Calculated properties

Calculations on orthorhombic CuTa₄Te₄ (copper tantalum telluride) [Pbam] with DFT (r2SCAN) yield a root-mean-square Fermi speed ⟨v_F²⟩^(1/2) of 2.01 10⁵ m/s, an a-axis plasma energy ħω_p of 0.89 eV, a Drude plasma frequency for E ∥ b of 1.06 eV, a plasma energy along the c direction of 3.23 eV and a plasma energy ratio ħω_p(highest)/ħω_p(middle) from the r2SCAN meta-GGA of 3.1.

Calculations on monoclinic Ti₂B₃O₈ [C2] with r2SCAN+U yield a shear modulus μ of 132 GPa and a Young modulus of 334 GPa.

With DFT (r2SCAN), we obtain for the (111) surface of CuNi2O4 [Fd-3m] a surface energy per unit area of 1.29 J/m².

Calculations on BaSrO2 [R-3m] (temperature: 600, bands: hse06, doping: 21) with Boltzmann transport at a constant relaxation time (r2SCAN's bands fitted to HSE06's, with spin-orbit coupling) yield a Seebeck coefficient at 600 K and a hole concentration of 10²¹ cm⁻³ in the constant relaxation time approximation of 287 μV K⁻¹, a hole transport effective mass at 600 K and a carrier density of 10²¹ cm⁻³ of 2.43 m₀, a p-type Fermi surface complexity factor N_v*K* (10²¹ cm⁻³, 600 K) of 8.3, a peak thermoelectric power factor (PF) for holes at 600 K with a constant relaxation time of 10 fs of 95.9 μW/(cm K²), a p-type PF_max (best axis, 600 K, τ = 10 fs) of 98.3 μW/(cm K²) and a p-type power factor anisotropy at 600 K (best-axis peak over worst-axis value at the same doping) of 1.1.